Simulation summary

According to SCAN+rVV10, tetragonal Zr-Cu-In compound Zr5Cu2In in I4/mmm, no. 139 has a density of states within about 0.2 eV of the Fermi energy of 0.824 states/eV per atom.

At the DFT-PBEsol level, tetragonal ZrRhAs (zirconium rhodium arsenide) in P4/nmm, no. 129 shows a density of states within about 0.2 eV of the Fermi energy of 0.776 states/eV per atom.

At the HSE03 level, orthorhombic V-Pt compound V2Pt3 in Cmcm, no. 63 (on the lattice of V2Ni3) shows a density of states within about 0.2 eV of the Fermi energy of 0.580 states/eV per atom.

At the LDA (VWN) level, tetragonal Ti-Ir-Co compound Ti6IrCo in I4/mmm, no. 139 shows a density of states within about 0.2 eV of the Fermi energy of 1.288 states/eV per atom, a spin polarization P close to the Fermi level of -0.94 % and a maximum atom-resolved spin moment of 0.565 μB.

According to DFT (r2SCAN), rhombohedral Co-Pt-Fe compound Co3Pt2Fe3 in R-3m, no. 166 has a density of states within about 0.2 eV of the Fermi energy of 0.647 states/eV per atom, a spin polarization P close to the Fermi level of -59.03 % and a maximum atom-resolved spin moment of 3.169 μB.

At the DFT-PBEsol level, tetragonal Fe-Mn-Pt-Ni compound FeMnPt3Ni in P4mm, no. 99 (at 4 GPa) (remark: not the ground state) shows a density of states within about 0.2 eV of the Fermi energy of 1.341 states/eV per atom, a spin polarization P close to the Fermi level of 17.67 %, a maximum atom-resolved spin moment of 2.769 μB and an orbital magnetic moment of the most magnetic element of 0.058 μB.

At the PBEsol+SOC level, FeAu8 in I4/mmm shows a density of states within about 0.2 eV of the Fermi energy of 0.735 states/eV per atom, a maximum atom-resolved spin moment of 3.070 μB and a largest single-atom μ_orb (magnitude) of 0.009 μB.

At the DFT-PBEsol level, orthorhombic Ce2O2Cl5 in Cmmm, no. 65 shows a density of states within about 0.2 eV of the Fermi energy of 0.715 states/eV per atom.

At the DFT (LDA) level, a nanosheet of MgGe12 (magnesium germanide) shows a density of states within about 0.2 eV of the Fermi energy of 0.445 states/eV per atom.

According to DFT-PBEsol, Nb3Co3Ge2Si in P-62m (on the lattice of Nb3Ru3Ge2Si) has a density of states within about 0.2 eV of the Fermi energy of 0.919 states/eV per atom, a spin polarization P close to the Fermi level of -1.49 % and a maximum atom-resolved spin moment of 0.607 μB.

According to DFT (r2SCAN), orthorhombic Cu6SiGe in Pmm2, no. 25 (-1% uniaxial strain along [100]) has a density of states within about 0.2 eV of the Fermi energy of 0.262 states/eV per atom, an E_strained − E_unstrained of 0.669 meV/atom and a tension-positive uniaxial stress of -1.689 GPa.

According to PBEsol+SOC, rhombohedral MgLa2CoO6 (magnesium lanthanum cobalt oxide) in R-3, no. 148 (+1.6% uniaxial strain along [0001]) has a density of states within about 0.2 eV of the Fermi energy of 0.558 states/eV per atom, a maximum atom-resolved spin moment of 0.747 μB and a largest single-atom μ_orb (magnitude) of 0.078 μB.

According to DFT-PBEsol, orthorhombic Fe-Co-Ni compound Fe5Co2Ni in Cmm2, no. 35 (+2% uniaxial strain along [100], other dimensions held) has a density of states within about 0.2 eV of the Fermi energy of 1.133 states/eV per atom, a spin polarization P close to the Fermi level of -39.28 %, a maximum atom-resolved spin moment of 2.441 μB, an E_strained − E_unstrained of 2.824 meV/atom and a tension-positive uniaxial stress of 4.450 GPa.

According to DFT (r2SCAN), cubic Co-Pt compound CoPt7 in Fm-3m, no. 225 (+2% biaxial strain in the (001) plane, other dimensions held) (remark: doubtful) has a density of states within about 0.2 eV of the Fermi energy of 0.989 states/eV per atom.

According to DFT (LDA), orthorhombic Co-Pt-Ni compound Co2PtNi in Amm2, no. 38 (-4.5% biaxial strain in the (100) plane) (remark: doubtful: the average over energy may be far from the value at the Fermi level itself, and can even change the other way) has a density of states within about 0.2 eV of the Fermi energy of 1.161 states/eV per atom and a spin polarization P close to the Fermi level of -49.59 %.

At the OFR2 level, hexagonal Ni-Cu-In-Bi compound Ni3CuInBi in P-6m2, no. 187 shows a density of states within about 0.2 eV of the Fermi energy of 0.494 states/eV per atom.

At the SG4 level, rhombohedral AuVSe2 (gold vanadium selenide) in R-3m, no. 166 (at 15 GPa) shows a density of states within about 0.2 eV of the Fermi energy of 0.405 states/eV per atom and a ⟨vF⟩ of 3.807 10⁵ m/s.

According to DFT-PBEsol, monoclinic Au3AsSSe3 in Cm, no. 8 has a density of states within about 0.2 eV of the Fermi energy of 0.455 states/eV per atom.

At the DFT-PBEsol level, orthorhombic Ba3Ge2Si2 in Immm, no. 71 (+2.25% biaxial strain in the (001) plane, other dimensions held) shows a density of states within about 0.2 eV of the Fermi energy of 0.616 states/eV per atom, an E_strained − E_unstrained of 8.203 meV/atom and an average in-plane stress (tensile positive) of 2.026 GPa.

According to BLYP, tetragonal Y-Ag-Cd compound Y2AgCd in P4/mmm, no. 123 has a density of states within about 0.2 eV of the Fermi energy of 1.031 states/eV per atom and a ⟨vF⟩ of 2.707 10⁵ m/s.

According to DFT-PBEsol, Al4NPSb2 in R3m has a density of states within about 0.2 eV of the Fermi energy of 0.188 states/eV per atom.

According to DFT (r2SCAN), trigonal Pt2Ti3Si4 (platinum titanium silicide) in P3m1, no. 156 has a density of states within about 0.2 eV of the Fermi energy of 0.819 states/eV per atom.

According to DFT (LDA), L12 titanium trialuminide (+1.5% biaxial strain in the (001) plane) has a density of states within about 0.2 eV of the Fermi energy of 0.609 states/eV per atom and a ⟨vF⟩ of 5.091 10⁵ m/s.

At the HISS level, orthorhombic Ca3C (calcium carbide) in Cmme, no. 67 shows a density of states within about 0.2 eV of the Fermi energy of 0.597 states/eV per atom.